Calculated properties

NbO2 (niobium dioxide) [Pa-3, cubic] by DFT (r2SCAN) -> calculated E_gap 0.0 eV [measured: NbO2 (I41/a): band gap 0.88 eV]
K2InScI6 [R3] by hybrid DFT (HSE06) -> CBM effective mass 0.89 m0